Calculated properties

Formula & Space group & System & Method & Density of states within about 0.4 eV of the Fermi energy [states/eV per atom] \\
\hline
Mg4As3 & I-43d, No. 220 & substitutional lead impurity at the magnesium site (Pb_Mg), 1/16 substitution & r2SCAN+rVV10 & 0.469 \\